r2SCAN predicts that In4Ga5 in I4/mmm has a permittivity at 633 nm (ε1) of -49 and a permittivity at 633 nm (ε2) of 21.
r2SCAN gives kappa-Zr9Mo4S a permittivity at 633 nm (ε1) of 2.6 and a permittivity at 633 nm (ε2) of 29.